Simulation summary

[r²SCAN+rVV10] isolated slab with 8 metal-atom layers built from bulk ferroelectric Pca21 HfO2 in the (101) orientation, in-plane lattice biaxially strained by +1.5%, c is the polar axis, negative face decorated with H⁺ and positive face with OH⁻, each at 1 per 37 Å² (remark: not checked against measurements): surface energy (mean of both faces, relative to the equally strained crystal and free H2O at 0 K) = 1.58 J m⁻², energy relative to the bulk monoclinic (P21/c) phase without strain and free H2O at 0 K = 526.2 meV per cation, energy of the corresponding bulk at the same strain with respect to unstrained monoclinic (P21/c) bulk = 63.3 meV per cation, formation energy per pair of surface charges from the clean film and H2O (negative when energetically favoured) = -3.227 eV
[PBE0-D4//rev-vdW-DF2] solid Al(NMe3)H3, molecular crystal, space group R3m, 1 formula unit per primitive cell, hypothetical packing copied from the Ga analogue (remark: the same calculation in rev-vdW-DF2 missed its lab check on differences between like compounds; the crystal has an imaginary mode): electronic sublimation energy (no vibrational corrections) = 65.3 kJ/mol, latent heat of sublimation at 298 K = 61.4 kJ/mol, van der Waals (D4) contribution to the static-lattice sublimation energy = 43.4 kJ/mol